LaThCo₄B₄ (space group F222) by r²SCAN -> volume per atom 13 Å³ per atom